Within DD-PBE0, ZnMg2S3 (Cc) is found to have a theoretical maximum bandgap in the neighbourhood of the Fermi energy of 4.651 eV and a theoretical E_LUMO − E_HOMO of 4.651 eV. KTaO3 (Pm-3m) was studied in TASK, where its theoretical maximum bandgap in the neighbourhood of the Fermi energy equals 3.181 eV and its theoretical E_LUMO − E_HOMO equals 3.181 eV. As measured, it has a band gap of 3.5 eV (n-type).